DFT results

[r2SCAN+rVV10] YAgSTe (R-3m): effective mass of electrons = 0.60 m_0